DFT results

Task: estimate the DFT (r2SCAN) result for a V_O–NH complex near the m-HfO2(001)/a-SiO2 interface (2.0 Å into the a-SiO2 from interface 1) (remark: one site in one model; shallow levels aren't counted).
Answer: lowest-energy charge state with the Fermi level at the valence-band maximum of monoclinic HfO2 3 e and stable charge state at EF = E_CBM of monoclinic HfO2 0.00 e